First-principles data

rMS-RPBEl gives Hf_{Ti} (next to 4 Co, 4 Mo and 6 Ti) in Co3 Mo1 Ti4 [P4/mmm] (1 in 16) (remark: doubtful: it includes the strain energy of another functional's geometry) a substitution energy of 0.29 eV.
rev-vdW-DF2 gives Te substituting for Se (site 2 of 4) in 4Hc-TaSe2 [P63mc] (1 in 24) (remark: doubtful: it includes the strain energy of another functional's geometry) a substitution energy of 0.69 eV.
optB88-vdW predicts that Zr_{Hf} in B4 Hf1 Ta1 [P6/mmm] (1 in 4) (remark: doubtful: it includes the strain energy of another functional's geometry) has a substitution energy of 0.17 eV.
PET-MAD-S 1.6 (machine-learned potential) predicts that Ag_{Pt} in In3 Pt1 Y4 [P4/mmm] (1 in 4) has a substitution energy of 1.93 eV.
PET-OMat-S (machine-learned potential) gives Sn_{Zr} in S1 Zr2 [P63/mmc] (1 in 16) a substitution energy of 0.85 eV.
PET-OMat-S (machine-learned potential) predicts that Au_{Cu} in Al4 Cu1 Pd1 Y2 [Amm2] (1 in 4) has a substitution energy of -0.95 eV.
HSE predicts that Ag_{Rh} in C1 Rh2 Ru1 Y1 [Cmmm] (1 in 12) (remark: doubtful: it includes the strain energy of another functional's geometry) has a substitution energy of 1.74 eV.
SevenNet-l3i5 (machine-learned potential) predicts that Ga_{Si} in C1 Ce1 Mo2 Si2 [P4/mmm] (1 in 8) has a substitution energy of 0.65 eV.